First-principles data

formula, case, method, remark, "Be segregation energy relative to the film center, negative when favorable [eV per Be]"
"substrate-free ZrO2 film with a thickness of 6 cation layers, cut parallel to the (001) plane of the polar Pca21 crystal", "polar c axis, 1×2 cell, 2 OH⁻ on the P+ face and 2 H⁺ on the P− face, 1 Be_Zr + 1 V_O per 53 Å² cell, Be in the outermost cation layer of the P− face", r²SCAN on r²SCAN+rVV10 geometries, the same calculation in r2SCAN+rVV10 missed its lab check; includes a rearrangement of a face with the dopants in the middle, -1.225